Relaxed structures from a DFT study of interstitial Mg at the threading mixed (a+c) dislocation in AlN (P63mc)

They can include metastable forms and reference structures, such as a clean host or a free molecule. Learned potentials proposed many of the starting structures, and made any amorphous part.

The defect in the dipole's cell (Al336MgN336, charge +2), relaxed in r2SCAN:
673
Lattice="18.421 -18.8895 1.8583 18.7425 18.8895 -2.6399 0 0 9.9566" pbc="T T T"
N 13.544 11.758 -1.668
N 22.884 11.664 -1.556
N 16.701 11.739 -1.462
Al 27.474 7.261 -1.423
N 19.822 11.701 -1.428
N 15.292 14.508 -1.362
Al 25.928 9.872 -1.283
N 21.546 14.381 -1.286
N 18.456 14.422 -1.246
Al 24.425 7.223 -1.09
Al 13.503 9.891 -1.116
Al 26.058 4.601 -1.049
Al 15.117 7.178 -0.988
Al 22.867 9.881 -1.009
Al 24.452 12.531 -1.031
N 20.381 17.1 -0.974
N 17.296 17.158 -0.954
Al 18.261 7.207 -0.883
Al 21.363 7.206 -0.915
Al 16.657 9.907 -0.932
Al 19.783 9.895 -0.893
Al 15.144 12.641 -0.915
Al 16.84 4.502 -0.796
Al 19.959 4.516 -0.77
Al 23.032 4.528 -0.845
Al 18.299 12.598 -0.789
Al 21.4 12.574 -0.828
Al 24.854 1.861 -0.671
Al 27.895 2.073 -0.742
Al 34.528 1.001 -0.621
Al 31.462 1.215 -0.589
Al 18.687 1.813 -0.579
Al 21.774 1.821 -0.604
Al 16.967 15.337 -0.584
Al 20.068 15.287 -0.575
Al 23.59 -0.872 -0.382
Al 26.666 -0.795 -0.385
Al 29.51 -0.347 -0.425
N 31.843 4.654 -0.339
Al 18.912 18.016 -0.266
Al 25.455 -3.563 -0.1
Al 9.442 0.446 -0.07
Al 33.408 3.709 -0.095
N 7.097 4.411 -0.008
N 30.433 -4.356 0.103
Al 6.553 0.777 0.056
Al 3.499 0.87 0.065
Al 27.183 -6.262 0.211
Al 13.179 -3.683 0.224
Al 28.654 -3.548 0.177
N 28.96 4.668 0.316
N 8.838 7.095 0.317
Al 5.432 3.537 0.392
N 10.377 4.261 0.486
N 27.426 7.268 0.455
N 10.409 9.909 0.488
N 8.711 -4.659 0.618
Al 8.622 3.425 0.608
N 25.887 9.893 0.601
Al 11.764 -6.364 0.695
Al 30.348 -6.24 0.671
Al 30.52 3.906 0.712
Al 7.195 6.201 0.711
N 11.968 7.104 0.669
N 7.164 -7.265 0.777
N 26.048 4.57 0.83
N 24.407 7.22 0.796
N 13.524 9.926 0.793
Al 29.003 6.435 0.869
N 15.13 7.178 0.922
N 22.841 9.895 0.882
N 24.4 12.568 0.855
Al 10.251 -9.005 0.961
Al 10.267 -3.864 0.981
N 32.636 -1.578 0.962
N 13.683 4.4 0.968
N 23.044 4.512 1.046
N 18.269 7.205 1.02
N 21.361 7.204 0.98
Al 27.462 9.028 1.025
N 16.662 9.92 0.974
N 19.773 9.907 1.006
N 15.153 12.667 0.991
N 27.962 1.968 1.131
N 16.86 4.486 1.111
N 19.978 4.504 1.129
Al 10.362 6.108 1.055
N 18.278 12.621 1.112
N 21.362 12.601 1.068
Al 8.738 -6.405 1.188
N 5.81 -4.569 1.156
Al 32.28 -3.405 1.184
N 24.888 1.83 1.227
Al 11.935 8.948 1.222
N 34.515 1.039 1.278
N 31.47 1.34 1.283
N 12.505 1.603 1.329
N 15.613 1.754 1.313
N 18.711 1.795 1.323
N 21.803 1.802 1.297
Al 25.971 6.363 1.298
N 20.007 15.323 1.325
N 16.905 15.359 1.318
N 29.546 -0.497 1.407
Al 27.6 3.758 1.395
Al 13.559 6.24 1.428
Al 24.4 8.997 1.36
Al 13.535 11.749 1.402
N 7.789 -1.966 1.493
N 20.532 -0.909 1.531
N 23.614 -0.897 1.515
N 26.677 -0.831 1.502
Al 12.164 3.427 1.544
Al 22.922 6.312 1.539
Al 15.086 8.998 1.474
Al 21.328 8.992 1.55
Al 22.903 11.659 1.533
N 4.718 -1.833 1.601
N 11.321 -1.336 1.628
N 14.357 -1.001 1.63
N 17.446 -0.924 1.566
Al 34.285 -0.784 1.644
Al 24.606 3.641 1.638
Al 16.72 6.3 1.602
Al 19.839 6.308 1.634
Al 18.224 9.005 1.587
Al 16.698 11.713 1.608
N 18.853 18.055 1.629
N 22.323 -14.386 1.714
N 19.204 -14.335 1.727
Al 7.375 -3.746 1.718
N 22.353 -3.618 1.736
Al 15.327 3.571 1.719
Al 19.826 11.685 1.651
Al 15.285 14.437 1.726
N 19.25 -3.617 1.752
N 25.488 -3.59 1.805
Al 31.305 -0.511 1.822
N 9.414 0.48 1.792
Al 18.455 3.606 1.775
Al 21.549 3.612 1.75
N 33.381 3.786 1.771
Al 18.446 14.388 1.832
Al 21.537 14.358 1.798
N 16.141 -14.274 1.88
N 20.932 -11.684 1.873
N 24.082 -11.736 1.938
N 22.553 -9.018 1.94
N 20.945 -6.317 1.877
N 24.074 -6.319 1.925
N 16.178 -3.638 1.858
N 6.559 0.818 1.945
Al 23.38 0.922 1.937
Al 26.487 1.013 1.884
Al 18.854 -17.973 1.952
N 17.831 -11.645 1.965
N 19.431 -8.992 1.956
N 17.845 -6.311 1.956
Al 4.386 -3.641 1.975
N 28.677 -3.47 2.049
Al 14.132 0.826 2.008
N 3.512 0.898 1.962
Al 17.203 0.891 1.989
Al 20.289 0.904 1.973
Al 29.617 1.463 1.976
N 16.339 -8.983 2.12
N 25.699 -9.027 2.073
N 27.226 -6.264 2.119
N 13.153 -3.762 2.091
Al 33.067 2.003 2.057
Al 17.298 17.121 2.121
Al 20.366 17.073 2.103
Al 20.735 -15.291 2.216
N 14.757 -11.615 2.229
N 14.778 -6.343 2.174
Al 19.021 -1.805 2.206
Al 22.103 -1.8 2.181
Al 25.189 -1.762 2.189
Al 28.282 -1.615 2.22
Al 11.175 0.516 2.176
Al 17.667 -15.248 2.297
Al 15.951 -1.828 2.278
Al 9.488 -1.495 2.332
Al 6.342 -1.017 2.277
Al 3.243 -0.922 2.336
N 5.452 3.573 2.299
Al 19.375 -12.575 2.449
Al 22.475 -12.615 2.428
N 13.264 -8.971 2.432
Al 17.743 -4.508 2.449
Al 20.818 -4.507 2.377
Al 23.935 -4.497 2.405
Al 12.903 -1.971 2.388
Al 20.984 -9.9 2.513
Al 19.407 -7.198 2.522
Al 22.509 -7.211 2.5
N 8.638 3.434 2.499
N 30.401 3.688 2.483
Al 16.316 -12.53 2.631
N 11.719 -11.593 2.645
Al 17.9 -9.875 2.612
Al 24.105 -9.932 2.566
Al 25.645 -7.2 2.618
N 11.712 -6.34 2.573
N 30.409 -6.162 2.553
Al 14.72 -4.552 2.645
Al 27.104 -4.42 2.57
N 7.224 6.222 2.619
Al 16.345 -7.202 2.683
Al 8.195 1.588 2.653
Al 5.114 1.744 2.659
Al 2.038 1.807 2.663
N 28.953 6.382 2.744
Al 27.241 -9.961 2.771
N 10.201 -8.989 2.841
N 10.139 -3.657 2.754
Al 31.959 4.613 2.777
Al 14.836 -9.851 2.864
Al 28.78 -7.147 2.917
N 27.418 8.996 2.907
Al 13.286 -12.479 3.011
Al 13.294 -7.202 2.997
N 32.181 -3.439 3.041
N 10.417 6.115 2.977
N 8.682 -6.357 3.067
Al 11.7 -4.549 3.088
Al 30.443 -4.321 3.132
Al 7.101 4.37 3.054
N 11.97 8.945 3.136
Al 11.786 -9.841 3.248
N 25.926 6.323 3.184
N 24.365 8.977 3.249
N 27.52 3.672 3.259
N 13.586 6.231 3.338
N 13.549 11.768 3.31
Al 10.259 -7.237 3.435
N 12.143 3.441 3.436
Al 29.062 4.65 3.409
N 22.886 6.287 3.432
Al 8.806 7.075 3.377
N 15.1 9.002 3.381
N 21.308 8.987 3.445
N 22.884 11.664 3.422
N 34.234 -0.756 3.525
N 24.549 3.603 3.527
N 16.716 6.29 3.505
N 19.816 6.293 3.533
N 18.218 9.008 3.49
N 16.7 11.737 3.52
N 7.273 -3.662 3.583
N 15.305 3.553 3.625
N 21.505 3.581 3.649
Al 10.417 4.28 3.569
Al 27.473 7.26 3.553
Al 10.375 9.886 3.55
N 19.822 11.7 3.551
N 15.287 14.489 3.639
Al 8.83 -4.619 3.736
N 31.303 -0.535 3.682
N 18.423 3.583 3.678
Al 11.946 7.1 3.728
Al 25.927 9.872 3.694
N 18.455 14.419 3.735
N 21.545 14.381 3.693
N 23.337 0.887 3.839
N 26.443 0.983 3.786
Al 13.502 9.901 3.839
N 18.857 -17.945 3.852
Al 7.212 -7.245 3.875
N 4.313 -3.595 3.866
N 14.105 0.793 3.903
N 17.168 0.859 3.888
N 20.248 0.871 3.874
N 29.556 1.326 3.856
N 33.028 2.056 3.937
Al 26.056 4.596 3.924
Al 24.425 7.222 3.888
Al 24.452 12.531 3.947
Al 32.659 -1.64 4.024
Al 13.658 4.437 4.029
Al 15.116 7.18 3.985
Al 16.655 9.905 4.044
Al 22.867 9.881 3.969
N 20.384 17.099 4.004
N 17.307 17.15 4.022
N 20.746 -15.266 4.118
N 18.98 -1.838 4.104
N 22.064 -1.832 4.081
N 25.149 -1.794 4.087
N 28.217 -1.656 4.1
N 11.154 0.548 4.051
Al 23.028 4.53 4.131
Al 18.26 7.207 4.095
Al 21.362 7.206 4.063
Al 19.783 9.895 4.085
Al 15.136 12.633 4.059
N 17.665 -15.221 4.191
N 15.91 -1.867 4.174
N 9.43 -1.39 4.235
N 6.279 -0.963 4.179
N 3.18 -0.876 4.235
Al 27.912 2.04 4.241
Al 16.839 4.503 4.181
Al 19.957 4.516 4.207
Al 18.297 12.597 4.187
Al 21.4 12.574 4.15
N 19.371 -12.557 4.345
N 22.486 -12.592 4.331
Al 5.826 -4.592 4.254
N 17.702 -4.536 4.342
N 20.789 -4.529 4.277
N 23.921 -4.517 4.311
N 12.883 -2.026 4.267
Al 31.403 1.259 4.331
Al 24.843 1.872 4.303
N 20.98 -9.892 4.413
N 19.384 -7.207 4.418
N 22.504 -7.217 4.404
Al 34.505 0.992 4.352
Al 12.505 1.666 4.4
Al 15.594 1.783 4.388
Al 18.684 1.814 4.398
Al 21.768 1.822 4.374
Al 16.952 15.333 4.376
Al 20.065 15.286 4.401
N 16.297 -12.509 4.516
N 17.879 -9.869 4.504
N 24.119 -9.924 4.473
N 25.664 -7.207 4.532
N 14.659 -4.587 4.528
N 27.105 -4.448 4.471
Al 29.581 -0.522 4.514
N 8.142 1.652 4.543
Al 17.39 -17.028 4.584
N 16.303 -7.215 4.572
Al 7.738 -2.042 4.593
Al 17.424 -0.899 4.643
Al 20.501 -0.891 4.608
Al 23.571 -0.872 4.592
Al 26.614 -0.764 4.553
N 1.984 1.847 4.561
N 5.068 1.79 4.557
N 31.901 4.721 4.635
N 27.274 -9.962 4.686
N 14.797 -9.859 4.749
Al 4.693 -1.866 4.679
Al 11.294 -1.215 4.724
Al 14.342 -0.958 4.706
Al 18.912 18.013 4.71
Al 19.25 -14.364 4.81
Al 22.348 -14.414 4.789
N 28.827 -7.148 4.828
Al 19.232 -3.598 4.831
Al 22.321 -3.598 4.809
N 13.241 -12.502 4.887
N 13.237 -7.23 4.88
Al 16.175 -3.61 4.943
Al 25.441 -3.559 4.873
Al 9.441 0.446 4.909
Al 33.421 3.72 4.877
Al 16.216 -14.3 4.973
Al 20.949 -11.695 4.952
Al 24.076 -11.749 5.007
Al 19.443 -8.987 5.037
Al 22.546 -9.016 5.014
Al 17.85 -6.295 5.039
Al 20.934 -6.304 4.954
Al 24.048 -6.305 4.997
N 11.616 -4.628 4.957
N 30.384 -4.286 5.031
Al 6.552 0.777 5.034
Al 3.498 0.869 5.043
N 7.096 4.41 4.97
Al 17.872 -11.653 5.052
N 11.738 -9.868 5.128
Al 25.674 -9.031 5.14
Al 28.602 -3.424 5.09
Al 16.37 -8.974 5.208
Al 27.183 -6.245 5.192
Al 13.179 -3.683 5.202
Al 14.821 -11.622 5.318
N 10.2 -7.27 5.314
Al 14.8 -6.318 5.268
N 28.946 4.715 5.27
N 8.836 7.09 5.295
Al 5.432 3.536 5.371
N 27.418 7.284 5.433
Al 13.311 -8.974 5.526
Al 30.355 -6.165 5.549
N 10.376 4.257 5.463
N 10.406 9.891 5.466
N 8.711 -4.659 5.596
Al 8.62 3.423 5.585
Al 30.543 4.053 5.62
N 11.966 7.091 5.646
N 25.884 9.899 5.579
Al 11.784 -11.607 5.743
Al 11.764 -6.364 5.672
Al 7.194 6.199 5.689
N 7.164 -7.265 5.755
N 26.042 4.582 5.804
Al 28.998 6.468 5.843
N 24.403 7.225 5.774
N 13.538 9.865 5.758
N 24.398 12.57 5.834
Al 10.25 -9.006 5.937
N 32.647 -1.603 5.934
N 13.682 4.395 5.946
N 15.135 7.163 5.898
N 22.839 9.898 5.861
Al 10.267 -3.864 5.958
Al 32.171 -3.457 6.009
N 23.04 4.519 6.024
Al 10.359 6.102 6.033
N 18.268 7.204 5.999
N 21.359 7.207 5.958
Al 27.459 9.04 6.004
N 16.658 9.917 5.954
N 19.771 9.909 5.984
N 21.36 12.603 6.047
N 15.131 12.664 5.983
N 5.81 -4.569 6.134
N 28.017 1.991 6.134
N 16.861 4.482 6.089
N 19.976 4.505 6.107
N 18.273 12.624 6.09
Al 8.738 -6.405 6.166
N 31.443 1.394 6.242
N 24.882 1.856 6.204
Al 11.932 8.927 6.197
N 34.509 1.023 6.255
N 12.505 1.601 6.308
N 15.612 1.753 6.292
N 18.71 1.795 6.301
N 21.799 1.806 6.275
Al 27.604 3.79 6.349
Al 25.968 6.373 6.275
Al 24.398 9.001 6.339
N 20.004 15.324 6.302
N 16.903 15.369 6.284
N 29.654 -0.842 6.352
N 26.562 -0.737 6.44
Al 13.56 6.233 6.406
Al 13.57 11.629 6.374
N 17.33 -16.991 6.48
N 7.789 -1.966 6.471
N 17.442 -0.923 6.544
N 20.522 -0.908 6.509
N 23.584 -0.887 6.491
Al 12.163 3.425 6.523
Al 22.92 6.317 6.517
Al 15.097 8.97 6.455
Al 21.327 8.994 6.528
Al 22.902 11.66 6.511
N 4.719 -1.833 6.579
N 11.321 -1.337 6.606
N 14.356 -1.001 6.608
Al 34.279 -0.812 6.597
Al 24.602 3.658 6.618
Al 16.723 6.293 6.581
Al 19.839 6.309 6.612
Al 18.225 9.004 6.565
Al 16.701 11.71 6.59
Al 19.825 11.687 6.629
N 18.854 18.056 6.608
N 22.324 -14.386 6.693
N 19.207 -14.335 6.706
Al 7.375 -3.746 6.696
N 19.247 -3.616 6.731
N 22.342 -3.614 6.714
Al 31.354 -0.402 6.685
Al 15.327 3.569 6.698
Al 21.547 3.615 6.729
Al 15.31 14.453 6.683
N 16.177 -3.637 6.836
N 25.452 -3.571 6.78
N 9.414 0.479 6.771
Al 18.455 3.605 6.754
N 33.379 3.782 6.751
Al 18.446 14.39 6.806
Al 21.536 14.359 6.776
Al 18.848 -17.975 6.93
N 16.154 -14.266 6.858
N 20.934 -11.684 6.852
N 24.082 -11.736 6.917
N 17.837 -11.642 6.944
N 19.433 -8.99 6.934
N 22.554 -9.018 6.919
N 17.846 -6.309 6.934
N 20.945 -6.317 6.855
N 24.073 -6.316 6.904
N 28.482 -3.344 6.935
N 6.559 0.818 6.923
N 3.512 0.898 6.94
Al 23.378 0.932 6.913
Al 26.489 1.076 6.861
Al 4.386 -3.641 6.953
Al 14.131 0.826 6.987
Al 17.202 0.891 6.968
Al 20.287 0.905 6.951
Al 29.741 1.872 7.046
Al 33.08 2.003 7.017
N 16.345 -8.976 7.098
N 25.7 -9.026 7.051
N 27.229 -6.254 7.105
N 13.152 -3.761 7.069
Al 28.071 -1.525 7.064
Al 17.304 17.124 7.102
Al 20.367 17.074 7.081
Al 20.736 -15.292 7.194
N 14.776 -11.593 7.203
N 14.78 -6.34 7.152
Al 19.016 -1.805 7.185
Al 22.088 -1.797 7.161
Al 25.142 -1.744 7.165
Al 11.174 0.515 7.155
Al 17.67 -15.249 7.273
Al 15.95 -1.828 7.257
Al 9.488 -1.497 7.311
Al 6.342 -1.018 7.255
Al 3.243 -0.922 7.313
N 5.452 3.573 7.277
Al 19.377 -12.575 7.427
Al 22.475 -12.616 7.407
N 13.268 -8.965 7.41
Al 17.742 -4.506 7.427
Al 20.812 -4.507 7.355
Al 23.922 -4.493 7.382
Al 12.902 -1.971 7.367
N 30.38 3.699 7.382
Al 20.985 -9.9 7.491
Al 24.105 -9.932 7.543
Al 19.407 -7.198 7.5
Al 22.508 -7.211 7.477
N 30.449 -6.296 7.481
Al 27.085 -4.397 7.531
N 8.637 3.434 7.477
Al 16.323 -12.525 7.607
N 11.727 -11.578 7.625
Al 17.903 -9.873 7.59
Al 25.645 -7.197 7.593
N 11.712 -6.337 7.551
Al 14.719 -4.55 7.623
Al 8.195 1.588 7.631
Al 5.114 1.743 7.637
Al 2.038 1.806 7.641
N 7.223 6.222 7.598
Al 27.237 -9.968 7.748
Al 16.347 -7.197 7.662
N 10.138 -3.655 7.732
N 28.955 6.38 7.723
Al 14.844 -9.838 7.842
N 10.2 -8.984 7.819
Mg 30.157 -2.328 7.846
Al 31.961 4.596 7.76
Al 28.778 -7.171 7.878
N 32.094 -3.473 7.937
N 27.418 8.997 7.887
Al 13.31 -12.435 7.99
Al 13.295 -7.197 7.974
N 8.681 -6.354 8.045
Al 7.101 4.37 8.033
N 10.417 6.114 7.956
Al 11.699 -4.546 8.067
N 11.972 8.944 8.115
Al 11.787 -9.828 8.225
N 27.526 3.689 8.223
N 25.926 6.325 8.161
N 24.365 8.977 8.227
Al 30.843 -4.764 8.344
N 13.586 6.23 8.316
Al 10.258 -7.233 8.413
N 12.143 3.44 8.415
Al 29.065 4.665 8.415
N 22.887 6.286 8.411
Al 8.806 7.074 8.356
N 15.1 9 8.364
N 21.308 8.987 8.424
N 34.24 -0.747 8.498
N 24.557 3.6 8.51
Al 10.418 4.281 8.549
N 16.717 6.289 8.485
N 19.817 6.293 8.512
N 18.219 9.009 8.468
Al 10.373 9.88 8.529
N 7.272 -3.66 8.562
N 31.247 -0.598 8.621
N 15.306 3.553 8.604
N 21.509 3.58 8.627
Al 8.829 -4.617 8.715
N 18.425 3.582 8.657
Al 11.947 7.099 8.708
N 18.858 -17.948 8.83
N 4.311 -3.594 8.844
N 23.347 0.885 8.816
N 26.469 0.969 8.766
Al 7.21 -7.241 8.854
N 14.106 0.793 8.882
N 17.17 0.859 8.867
N 20.252 0.871 8.853
N 29.615 1.433 8.859
N 33.036 2.031 8.898
N 28.331 -1.63 9.013
N 11.154 0.547 9.03
Al 13.659 4.436 9.008
N 20.746 -15.267 9.096
N 18.985 -1.838 9.084
N 22.077 -1.831 9.063
N 25.186 -1.79 9.07
Al 32.696 -1.567 9.052
N 17.663 -15.225 9.169
Al 5.825 -4.59 9.232
N 12.883 -2.026 9.245
N 15.912 -1.867 9.153
N 9.43 -1.39 9.214
N 6.279 -0.962 9.157
N 3.18 -0.875 9.213
N 19.369 -12.558 9.324
N 22.485 -12.592 9.309
N 17.703 -4.536 9.321
N 20.793 -4.528 9.256
N 23.931 -4.514 9.291
N 20.979 -9.892 9.391
N 19.384 -7.207 9.397
N 22.505 -7.216 9.382
Al 12.506 1.666 9.378
Al 15.595 1.783 9.367
N 16.294 -12.512 9.495
N 17.877 -9.87 9.482
N 24.118 -9.924 9.451
N 25.664 -7.207 9.507
N 14.659 -4.588 9.507
N 27.132 -4.444 9.462
N 8.142 1.653 9.522
N 1.986 1.848 9.539
N 5.069 1.791 9.535
Al 17.389 -17.034 9.556
N 16.302 -7.217 9.551
Al 7.737 -2.042 9.572
Al 17.427 -0.9 9.622
Al 20.507 -0.891 9.587
N 27.272 -9.964 9.665
N 14.794 -9.865 9.729
Al 4.692 -1.865 9.658
Al 11.294 -1.215 9.703
Al 14.343 -0.959 9.685
Al 19.248 -14.366 9.788
Al 22.348 -14.414 9.767
N 28.833 -7.154 9.8
Al 19.233 -3.599 9.81
Al 22.327 -3.599 9.789
N 13.234 -12.518 9.87
Al 20.948 -11.696 9.93
N 13.237 -7.231 9.859
Al 20.934 -6.304 9.933
N 11.615 -4.628 9.935
Al 16.176 -3.61 9.922
Al 16.215 -14.303 9.951
Al 17.87 -11.654 10.03
Al 24.076 -11.75 9.986
Al 19.442 -8.987 10.016
Al 22.545 -9.016 9.993
Al 17.85 -6.296 10.018
Al 24.048 -6.305 9.976
N 11.738 -9.869 10.106
Al 25.673 -9.033 10.119
Al 16.368 -8.977 10.188
Al 14.8 -6.318 10.247
Al 14.818 -11.63 10.303
N 10.2 -7.27 10.292
Al 13.31 -8.974 10.506
Al 11.784 -11.605 10.725
N 17.339 -16.988 11.453
